DFT (LDA) predicts that N_S in B1 strontium sulfide (1 out of 27) (remark: doubtful: it includes the strain energy of another functional's geometry) has an energy of substitution of 4.5 eV.